low-density a-InGaZnO4 model with ρ = 5.53 g·cm⁻³, O atom (bonded to 1 In and 2 Ga at 1.88 to 2.04 Å), melt-quench model no. 6, without defects
functional: r²SCAN
remark: such values missed their lab check; a learned potential made the glass
¹⁷O NMR quadrupolar coupling parameter C_Q: 6.25 MHz
quadrupolar asymmetry: 0.23

amorphous oxide of In and Ga in the atomic ratio 1:1, O atom (bonded to 2 In and 1 Ga; 3.49 Å from the defect) at interstitial H (charge -1; as a hydroxyl; nearest metals Ga at 2.4 Å, Ga at 2.4 Å, Ga at 2.6 Å, In at 2.9 Å and In at 3.1 Å)
functional: r²SCAN
remark: such values missed their lab check; a learned potential made the glass; it may ionize in a larger cell; metals trap two of the electrons, and in HSE06 such forms are almost never as stable as charge +1; includes a lasting rearrangement of the glass
¹⁷O NMR quadrupolar coupling parameter C_Q: 5.52 MHz
quadrupolar asymmetry: 0.22

amorphous In-Ga-Zn oxide (In:Ga:Zn = 2:1:2), O atom (bonded to 1 Ga and 3 Zn; 2.79 Å from the defect) at interstitial H (charge -1; as H on metal; nearest metals Ga at 1.6 Å, Ga at 2.1 Å, Zn at 2.9 Å, Ga at 3.2 Å and Ga at 3.2 Å)
functional: HSE06 on r²SCAN geometries
remark: such values missed their lab check; a learned potential made the glass; usually not the lowest form at this charge
¹⁷O NMR quadrupolar coupling parameter C_Q: 2.20 MHz

amorphous In-Ga-Zn oxide (In:Ga:Zn = 3:1:2), O atom (bonded to 1 In, 1 Ga and 1 Zn; 3.79 Å from the defect) at an O vacancy (charge 0; the missing O was bonded to 1 In and 3 Zn; nearest metals In at 1.7 Å, Zn at 2.0 Å, Zn at 2.3 Å, Zn at 2.5 Å and Zn at 3.4 Å)
functional: HSE06 on r²SCAN geometries
remark: such values missed their lab check; a learned potential made the glass; it may ionize in a larger cell
¹⁷O NMR quadrupolar coupling parameter C_Q: 4.99 MHz

amorphous oxide with a metal composition of In:Ga:Zn = 10:1:1, O atom (bonded to 2 In and 1 Ga at 1.86 to 2.32 Å), melt-quench model no. 4, without defects
functional: HSE06 on r²SCAN geometries
remark: such values missed their lab check; a learned potential made the glass
¹⁷O NMR quadrupolar coupling parameter C_Q: 5.01 MHz

amorphous oxide with a metal composition of In:Ga:Zn = 4:1:1, O atom (bonded to 2 In and 1 Ga; 3.55 Å from the defect) at an O vacancy (charge +2; the missing O was bonded to 2 In and 1 Ga; nearest metals In at 2.1 Å, In at 2.2 Å, Ga at 2.2 Å, In at 3.2 Å and In at 3.9 Å)
functional: r²SCAN
remark: such values missed their lab check; a learned potential made the glass
¹⁷O NMR quadrupolar coupling parameter C_Q: 4.78 MHz
quadrupolar asymmetry: 0.53

amorphous oxide of In and Zn in the atomic ratio 1:3, O atom (bonded to 1 In and 3 Zn; 3.78 Å from the defect) at an O vacancy (charge 0; the missing O was bonded to 3 In and 1 Zn; nearest metals In at 2.0 Å, In at 2.0 Å, In at 2.7 Å, Zn at 2.7 Å and Zn at 2.9 Å)
functional: LAK on r²SCAN geometries
remark: such values missed their lab check; a learned potential made the glass; it may ionize in a larger cell
¹⁷O NMR quadrupolar coupling parameter C_Q: 2.79 MHz

amorphous oxide of In and Zn in the atomic ratio 5:1, O atom (bonded to 3 In and 1 Zn at 1.88 to 2.33 Å), melt-quench model no. 1, without defects
functional: HSE06 on r²SCAN geometries
remark: such values missed their lab check; a learned potential made the glass
¹⁷O NMR quadrupolar coupling parameter C_Q: 3.97 MHz

amorphous In-Ga-Zn oxide (In:Ga:Zn = 3:1:1), O atom (bonded to 3 In and 1 Ga; 3.34 Å from the defect) at interstitial H (charge +1; as a hydroxyl; nearest metals In at 2.4 Å, In at 2.8 Å, Zn at 2.8 Å, In at 2.8 Å and In at 2.9 Å)
functional: LAK on r²SCAN geometries
remark: such values missed their lab check; a learned potential made the glass
¹⁷O NMR quadrupolar coupling parameter C_Q: -2.00 MHz

amorphous-phase In2O3, O atom (bonded to 4 In; 3.32 Å from the defect) at an O vacancy holding one H (charge +1; as H on metal; the missing O was bonded to 3 In; nearest metals In at 1.9 Å, In at 2.3 Å, In at 2.4 Å, In at 3.4 Å and In at 4.0 Å)
functional: LAK on r²SCAN geometries
remark: such values missed their lab check; a learned potential made the glass
¹⁷O NMR quadrupolar coupling parameter C_Q: 2.33 MHz

amorphous oxide with a metal composition of In:Ga:Zn = 2:2:1, O atom (bonded to 2 In and 1 Ga; 3.95 Å from the defect) at interstitial H (charge +1; as a hydroxyl; nearest metals In at 2.4 Å, In at 2.6 Å, Ga at 2.7 Å, In at 3.1 Å and In at 3.3 Å)
functional: HSE06 on r²SCAN geometries
remark: such values missed their lab check; a learned potential made the glass; includes a lasting rearrangement of the glass
¹⁷O NMR quadrupolar coupling parameter C_Q: 5.50 MHz

amorphous Ga-Zn oxide (Ga:Zn = 1:1), O atom (bonded to 1 Ga and 3 Zn; 2.96 Å from the defect) at an O vacancy holding one H (charge -1; as H on metal; the missing O was bonded to 2 Ga and 2 Zn; nearest metals Ga at 1.3 Å, Zn at 1.8 Å, Zn at 2.1 Å, Zn at 3.2 Å and Zn at 3.4 Å)
functional: r²SCAN
remark: such values missed their lab check; a learned potential made the glass; metals trap two of the electrons, and in HSE06 such forms are almost never as stable as charge +1
¹⁷O NMR quadrupolar coupling parameter C_Q: 2.73 MHz
quadrupolar asymmetry: 0.41

amorphous oxide with a metal composition of In:Ga:Zn = 1:1:2, O atom (bonded to 1 Ga and 2 Zn; to 1 In, 1 Ga and 2 Zn without the defect; 3.31 Å from the defect) at an O vacancy (charge 0; the missing O was bonded to 1 In, 1 Ga and 2 Zn; nearest metals Zn at 1.6 Å, Zn at 1.7 Å, In at 2.1 Å, Ga at 2.9 Å and Ga at 3.7 Å)
functional: r²SCAN
remark: such values missed their lab check; a learned potential made the glass; includes a lasting rearrangement of the glass
¹⁷O NMR quadrupolar coupling parameter C_Q: 4.16 MHz
quadrupolar asymmetry: 0.82

amorphous oxide of In and Zn in the atomic ratio 1:1, O atom (bonded to 1 In and 3 Zn; 3.42 Å from the defect) at interstitial H (charge -1; as a hydroxyl; nearest metals Zn at 2.4 Å, Zn at 2.4 Å, Zn at 2.5 Å, In at 2.7 Å and In at 3.0 Å)
functional: HSE06 on r²SCAN geometries
remark: such values missed their lab check; a learned potential made the glass; it may ionize in a larger cell; metals trap two of the electrons, and in HSE06 such forms are almost never as stable as charge +1; the sign means little, as η is near 1
¹⁷O NMR quadrupolar coupling parameter C_Q: 0.99 MHz

amorphous In-Zn oxide (In:Zn = 2:1), O atom (bonded to 2 In and 2 Zn; 3.05 Å from the defect) at an O vacancy holding one H (charge +1; as H on metal; the missing O was bonded to 2 In and 2 Zn; nearest metals In at 2.1 Å, Zn at 2.2 Å, Zn at 2.6 Å, In at 2.6 Å and Zn at 3.3 Å)
functional: LAK on r²SCAN geometries
remark: such values missed their lab check; a learned potential made the glass
¹⁷O NMR quadrupolar coupling parameter C_Q: 2.48 MHz

amorphous oxide with a metal composition of In:Ga:Zn = 1:3:6, O atom (bonded to 1 In and 2 Zn at 1.87 to 2.11 Å), melt-quench model no. 2, without defects
functional: r²SCAN
remark: such values missed their lab check; a learned potential made the glass
¹⁷O NMR quadrupolar coupling parameter C_Q: 3.87 MHz
quadrupolar asymmetry: 0.14

amorphous oxide with a metal composition of In:Ga:Zn = 1:3:2, O atom (bonded to 2 Ga and 1 Zn; 3.45 Å from the defect) at an O vacancy (charge +2; the missing O was bonded to 3 Ga; nearest metals Ga at 2.3 Å, Ga at 2.6 Å, Ga at 2.8 Å, Ga at 2.8 Å and Zn at 2.9 Å)
functional: r²SCAN
remark: such values missed their lab check; a learned potential made the glass
¹⁷O NMR quadrupolar coupling parameter C_Q: 4.56 MHz
quadrupolar asymmetry: 0.61

amorphous oxide with a metal composition of In:Ga:Zn = 2:1:1, O atom (bonded to 1 In, 1 Ga and 1 Zn; 2.46 Å from the defect) at interstitial H (charge -1; as H on metal; nearest metals Zn at 1.5 Å, Ga at 2.1 Å, In at 2.6 Å, In at 3.2 Å and Ga at 3.5 Å)
functional: LAK on r²SCAN geometries
remark: such values missed their lab check; a learned potential made the glass; usually not the lowest form at this charge
¹⁷O NMR quadrupolar coupling parameter C_Q: 3.75 MHz